DFT results

- CuNbO3 [C2/m]: r²SCAN volumetric mass density 4.93 g/cm^3, energy above the convex hull of competing phases 32 meV per atom, energy of cohesion 5.91 eV/atom
- orthorhombic La<sub>4</sub>Ni<sub>3</sub>Ge [#25]: r²SCAN volumetric mass density 7.07 g/cm^3, energy above the convex hull of competing phases 43 meV per atom, energy of cohesion 4.63 eV/atom, DOS at E<sub>F</sub> 0.77 per eV per atom
- tetragonal Ti<sub>3</sub>Pd<sub>2</sub> [#139]: r²SCAN volumetric mass density 7.50 g/cm^3, energy above the convex hull of competing phases 15 meV per atom, energy of cohesion 4.93 eV/atom, DOS at E<sub>F</sub> 0.75 per eV per atom
- ScCu2P2 [P-3m1]: r²SCAN volumetric mass density 5.05 g/cm^3, energy above the convex hull of competing phases -21 meV per atom, energy of cohesion 4.49 eV/atom, DOS at E<sub>F</sub> 0.40 per eV per atom
- Mg2ZnP2 [P3m1]: r²SCAN volumetric mass density 3.19 g/cm^3, energy above the convex hull of competing phases 15 meV per atom, energy of cohesion 2.97 eV/atom
- cubic CoSeS [#198]: r²SCAN volumetric mass density 6.07 g/cm^3, energy above the convex hull of competing phases 24 meV per atom, energy of cohesion 3.78 eV/atom, DOS at E<sub>F</sub> 0.29 per eV per atom
- tetragonal Rb<sub>2</sub>K<sub>2</sub>OBr<sub>2</sub> [#139]: r²SCAN+rVV10 volumetric mass density 3.13 g/cm^3, energy above the convex hull of competing phases -6 meV per atom, energy of cohesion 2.99 eV/atom
- cubic VW [#221]: r²SCAN volumetric mass density 13.53 g/cm^3, energy above the convex hull of competing phases 2 meV per atom, energy of cohesion 6.40 eV/atom, DOS at E<sub>F</sub> 0.86 per eV per atom
- tetragonal hafnium silicon selenide [#129]: r²SCAN volumetric mass density 8.21 g/cm^3, energy above the convex hull of competing phases -36 meV per atom, DOS at E<sub>F</sub> 0.17 per eV per atom; vs observed: density 8.65 g/cm³ (tetragonal, X-ray density)
- monoclinic Cu<sub>3</sub>AsSe<sub>2</sub>S<sub>2</sub> [#5]: r²SCAN volumetric mass density 5.14 g/cm^3, energy above the convex hull of competing phases 24 meV per atom, energy of cohesion 3.42 eV/atom
- rhombohedral Sc<sub>3</sub>GaO<sub>6</sub> [#148]: r²SCAN volumetric mass density 4.39 g/cm^3, energy above the convex hull of competing phases 11 meV per atom, energy of cohesion 6.60 eV/atom
- LaSi [Cmcm]: r²SCAN volumetric mass density 5.37 g/cm^3, energy above the convex hull of competing phases -33 meV per atom, energy of cohesion 5.11 eV/atom, DOS at E<sub>F</sub> 0.70 per eV per atom; vs observed: LaSi (Pnma): density 5.43 g/cm³ (X-ray)
- cubic WMo [#227]: r²SCAN volumetric mass density 14.72 g/cm^3, energy above the convex hull of competing phases 7 meV per atom, energy of cohesion 6.80 eV/atom, DOS at E<sub>F</sub> 0.51 per eV per atom
- cubic Rb<sub>2</sub>Pb<sub>2</sub>S<sub>3</sub> [#199]: r²SCAN+rVV10 volumetric mass density 4.58 g/cm^3, energy above the convex hull of competing phases 40 meV per atom, energy of cohesion 3.36 eV/atom
- hexagonal SrRh<sub>6</sub>As<sub>4</sub> [#187]: r²SCAN volumetric mass density 9.58 g/cm^3, energy above the convex hull of competing phases 15 meV per atom, energy of cohesion 4.85 eV/atom, DOS at E<sub>F</sub> 0.48 per eV per atom
- rhombohedral LiBiGe<sub>3</sub>Te<sub>5</sub> [#160]: r²SCAN+D4 volumetric mass density 6.25 g/cm^3, energy above the convex hull of competing phases 45 meV per atom
- hexagonal Fe<sub>3</sub>GeSi<sub>2</sub> [#191]: r²SCAN volumetric mass density 6.07 g/cm^3, energy of cohesion 4.64 eV/atom, DOS at E<sub>F</sub> 0.618 per eV per atom
- orthorhombic lanthanum rhodium oxide: r²SCAN volumetric mass density 7.68 g/cm^3, energy of cohesion 5.96 eV/atom; vs observed: density 7.866 g/cm³ (perovskite, from unit-cell volume)
- hexagonal BaFeO<sub>3</sub>: r²SCAN volumetric mass density 6.42 g/cm^3, energy above the convex hull of competing phases 23 meV per atom, energy of cohesion 5.28 eV/atom, DOS at E<sub>F</sub> 0.22 per eV per atom; vs observed: BaFeO3 (perovskite type): density 6.303 g/cm³ (X-ray cell volume)
- tetragonal ZrWN<sub>2</sub> [#123]: r²SCAN volumetric mass density 11.41 g/cm^3, energy of cohesion 6.65 eV/atom, DOS at E<sub>F</sub> 0.50 per eV per atom
- Al2(SeO4)3 [R-3]: r²SCAN volumetric mass density 3.61 g/cm^3, energy above the convex hull of competing phases -23 meV per atom, energy of cohesion 4.29 eV/atom; vs observed: density 3.62 g/cm³ (rhombohedral, powder, X-ray density)
- monoclinic Mn<sub>6</sub>CoRu [#12]: r²SCAN volumetric mass density 7.61 g/cm^3, energy above the convex hull of competing phases 31 meV per atom, energy of cohesion 3.93 eV/atom, DOS at E<sub>F</sub> 0.41 per eV per atom
- tetragonal In<sub>4</sub>GeS<sub>3</sub> [#139]: r²SCAN volumetric mass density 5.89 g/cm^3, energy above the convex hull of competing phases 102 meV per atom, energy of cohesion 3.23 eV/atom, DOS at E<sub>F</sub> 0.24 per eV per atom
- rhombohedral Pt<sub>3</sub>Pb<sub>2</sub>Se<sub>2</sub> [#166], treated as non-magnetic: r²SCAN+rVV10 volumetric mass density 12.46 g/cm^3, energy of cohesion 4.61 eV/atom, DOS at E<sub>F</sub> 0.265 per eV per atom